{"formula": "Pb2Si", "sg": "I-4m2", "xc": "DFT-PBEsol", "N(E) within ~0.2 eV of E_F [states/eV per atom]": 0.258, "polycrystalline shear modulus in the Voigt-Reuss-Hill approximation [GPa]": 12.74, "modulus of elasticity (Hill average) [GPa]": 34.52, "elastic tensor component C11 [GPa]": 55.58, "elastic tensor component C12 [GPa]": 30.60, "elastic tensor component C13 [GPa]": 33.11}